Task: estimate the PBEsol on HSE06 geometries result for the Vac_O-S_O complex in baddeleyite-type HfO₂ (charge +1, spin 1/2, on the O site with 3 Hf at a mean 2.08 Å and the O site with 3 Hf at a mean 2.08 Å, about C1 symmetry, nucleus: Hf with 7 O at 2.04 to 2.24 Å, 3.89 Å from the atom with the most spin).
Answer: spin-up minus spin-down electron count in the atom's Voronoi cell 0.008 electrons

Q: What does DFT-HSE06 give for vanadium (V, which isn't a vacancy) on Si's site next to interstitial H in 4H-SiC in P63mc (4H polytype, charge -1, spin 1/2, on the hexagonal site of Si, about Cs symmetry, nucleus: Si with 4 C at 1.84 to 1.89 Å, 3.13 Å from the atom with the most spin, mean of 2 alike) (remark: a mean over unlike nuclei or directions)?
A: The spin-up minus spin-down electron count in the atom's Voronoi cell is 0.006 electrons, the local s-channel spin population (PAW-sphere projection) is 0.002 electrons and the N_p↑ − N_p↓ in the atom's PAW sphere is 0.004 electrons.

Q: What does PBEsol on HSE06 geometries give for the Sn_Y defect in cubic Y₂O₃ in Ia3̄, #206 (charge -2, spin 1/2, on the Y site with 6 O at a mean 2.28 Å, about C3 symmetry, nucleus: Y with 6 O at 2.25 to 2.32 Å, 5.9 Å from the atom with the most spin, mean of 3 alike) (remark: this charge is never the stable one)?
A: The spin-up minus spin-down electron count in the atom's Voronoi cell is 0.001 electrons.

Task: estimate the DFT-HSE06 result for the Co_Si defect in zincblende Si₀.₅Ge₀.₅ in F4̄3m, #216 (an ordered alloy, charge -1, spin 1, about Cs symmetry, nucleus: Si with 4 Ge at 2.41 to 2.42 Å, 3.9 Å from the atom with the most spin, mean of 2 alike).
Answer: spin-up minus spin-down electron count in the atom's Voronoi cell -0.014 electrons, local s-channel spin population (PAW-sphere projection) 0.001 electrons, N_p↑ − N_p↓ in the atom's PAW sphere -0.004 electrons and integrated d spin density inside the atomic PAW sphere -0.001 electrons

Task: estimate the PBEsol on HSE06 geometries result for the Feᵢ defect in Ge-I (at the measured lattice, charge +1, spin 3/2, about C3v symmetry, nucleus: Ge with 4 Ge at 2.44 to 2.49 Å and 1 Fe at 2.92 Å, 2.92 Å from the atom with the most spin, mean of 3 alike).
Answer: spin-up minus spin-down electron count in the atom's Voronoi cell -0.011 electrons

Task: estimate the DD-PBE0 on HSE06 geometries result for the Te_Si-Pt_Si complex in diamond cubic Si in Fd3̄m, #227 (charge +1, spin 1/2, about Cs symmetry, nucleus: Si with 4 Si at 2.34 to 2.36 Å, 5.92 Å from the atom with the most spin).
Answer: spin-up minus spin-down electron count in the atom's Voronoi cell 0.015 electrons

Q: What does DFT-HSE06 give for the P_Si-Al_Si complex in zircon-type ZrSiO₄ (charge +1, spin 1/2, about Cs symmetry, nucleus: Si with 4 O at 1.63 Å, 3.32 Å from the atom with the most spin)?
A: The spin-up minus spin-down electron count in the atom's Voronoi cell is -0.001 electrons.

Q: What does DFT-HSE06 give for the W_Hf-Sr_Hf complex in ordered Hf₀.₅Zr₀.₅O₂ in Pc, #7 (polar orthorhombic phase, Hf and Zr in alternate (001) planes, charge -2, spin 1, about C1 symmetry, nucleus: Hf with 7 O at 2.04 to 2.24 Å, 3.47 Å from the atom with the most spin)?
A: The spin-up minus spin-down electron count in the atom's Voronoi cell is 0.004 electrons and the integrated d spin density inside the atomic PAW sphere is 0.003 electrons.

Q: What does r²SCAN on HSE06 geometries give for the Sc_Mg-Sc_Mg complex in MgO in Fm3̄m, #225 (charge +1, spin 1/2, about D2h symmetry, nucleus: Sc with 6 O at 2.11 to 2.17 Å, part of the defect and with the most spin, mean of 2 alike)?
A: The spin-up minus spin-down electron count in the atom's Voronoi cell is 0.396 electrons.

Q: What does PBEsol on HSE06 geometries give for the Vac_Sn-Ta_Sn complex in rutile SnO₂ in P4₂/mnm, #136 (charge -2, spin 1/2, about C1 symmetry, nucleus: Ta with 6 O at 1.82 to 2.15 Å, part of the defect, 5.03 Å from the atom with the most spin)?
A: The spin-up minus spin-down electron count in the atom's Voronoi cell is 0.000 electrons.

Q: What does r²SCAN on HSE06 geometries give for the Nb_Ga defect in zincblende GaP in F4̄3m, #216 (charge +1, spin 1/2, about D2d symmetry, nucleus: P with 3 Ga at 2.39 to 2.41 Å and 1 Nb at 2.42 Å, 2.42 Å from the atom with the most spin, mean of 4 alike)?
A: The spin-up minus spin-down electron count in the atom's Voronoi cell is 0.008 electrons.

Task: estimate the DFT-HSE06 result for Ni on Si's site in Si2N2O in Cmc21 (charge +1, spin 5/2, about C1 symmetry, nucleus: Si with 1 O at 1.61 Å and 3 N at 1.70 to 1.75 Å, 3.06 Å from the atom with the most spin).
Answer: spin-up minus spin-down electron count in the atom's Voronoi cell 0.006 electrons, local s-channel spin population (PAW-sphere projection) -0.002 electrons, N_p↑ − N_p↓ in the atom's PAW sphere -0.005 electrons and integrated d spin density inside the atomic PAW sphere 0.005 electrons

Task: estimate the DD-PBE0 on HSE06 geometries result for the Si_N-C_N complex in β-Si₃N₄ in P6₃/m, #176 (charge +1, spin 1/2, on the N site with 3 Si at a mean 1.73 Å and the N site with 3 Si at a mean 1.73 Å, about C1 symmetry, nucleus: Si with 1 C at 1.88 Å and 3 Si at 2.21 to 2.32 Å, part of the defect and with the most spin) (remark: this charge is never the stable one).
Answer: spin-up minus spin-down electron count in the atom's Voronoi cell 0.321 electrons

Q: What does DFT-HSE06 give for Sn on As's site in zinc-blende GaAs in F-43m (charge 0, spin 1/2, about C1 symmetry, nucleus: Ga with 3 As at 2.43 to 2.45 Å and 1 Sn at 2.65 Å, 2.65 Å from the atom with the most spin) (remark: probably depends on the cell's size; sensitive to the k-mesh)?
A: The spin-up minus spin-down electron count in the atom's Voronoi cell is 0.143 electrons, the local s-channel spin population (PAW-sphere projection) is 0.006 electrons, the N_p↑ − N_p↓ in the atom's PAW sphere is 0.106 electrons and the integrated d spin density inside the atomic PAW sphere is 0.013 electrons.

Task: estimate the r²SCAN on HSE06 geometries result for the Hf_Al defect in theta-Al₂O₃ (charge 0, spin 1/2, on the Al site with 6 O at a mean 1.93 Å, about Cs symmetry, nucleus: Al with 4 O at 1.76 to 1.79 Å, 3.0 Å from the atom with the most spin, mean of 2 alike).
Answer: spin-up minus spin-down electron count in the atom's Voronoi cell 0.087 electrons

Q: What does r²SCAN on HSE06 geometries give for the Hᵢ-La_Hf complex in HfSiO₄ in I4₁/amd, #141 (charge +2, spin 1, about C1 symmetry, nucleus: O with 1 Si at 1.66 Å and 2 Hf at 2.20 to 2.31 Å, 7.76 Å from the atom with the most spin) (remark: the defect's images may have set the spin's place)?
A: The spin-up minus spin-down electron count in the atom's Voronoi cell is 0.372 electrons.

Task: estimate the DD-PBE0 on HSE06 geometries result for the Cl_O-Ca_Zr complex in monoclinic ZrO₂ (charge -2, spin 1/2, on the O site with 3 Zr at a mean 2.09 Å, about C1 symmetry, nucleus: Zr with 7 O at 2.07 to 2.29 Å, 3.11 Å from the atom with the most spin).
Answer: spin-up minus spin-down electron count in the atom's Voronoi cell 0.187 electrons

Task: estimate the DFT-HSE06 result for C on Si's site next to interstitial Li in alpha-quartz SiO2 in P3221 (charge 0, spin 1/2, about C1 symmetry, nucleus: Si with 4 O at 1.60 to 1.66 Å, 2.69 Å from the atom with the most spin).
Answer: spin-up minus spin-down electron count in the atom's Voronoi cell 0.003 electrons, local s-channel spin population (PAW-sphere projection) 0.001 electrons, N_p↑ − N_p↓ in the atom's PAW sphere 0.002 electrons and integrated d spin density inside the atomic PAW sphere 0.001 electrons